Computed values

Within r2SCAN+rVV10 on rescaled PBEsol geometries, a step kink (step edge ∥ [001]) on the (110) surface of molybdenum [Im-3m] (unreconstructed, from the vicinal (14 7 -1) surface with kinks 10.9 Å apart and terraces 6.6 Å wide) (remark: this method missed its lab check; not converged with the slab's thickness or the k-mesh; negative in at least one functional, perhaps from numerical error or the kinks' interaction) is found to have a kink formation energy E_k of -29 meV.